{"formula": "SiO2 on Si(110)", "case": "Si atom (bonded to 3 O at 1.63 to 1.64 Å and 1 Si at 2.38 Å; 1.4 Å from the defect's centre; 5.4 Å into the amorphous SiO2 from the interface) at an O vacancy (charge 0; 4.7 Å into the amorphous SiO2 from the interface) in a stack", "xc": "PBEsol ΔSCF on HSE06 geometries", "remark": "atoms' shifts narrowly missed their lab check; one small model of the interface; the frozen core made Si's shifts 12% too large in test molecules; includes this model's interface dipole", "core-level Si 2p binding-energy shift (relative to the mean line inside the Si without the defect) [eV]": 2.93, "initial-state part of the Si 2p shift (relative to the mean line inside the Si without the defect) [eV]": 1.02, "final-state (screening) part of the Si 2p shift (relative to the mean line inside the Si without the defect) [eV]": 1.91}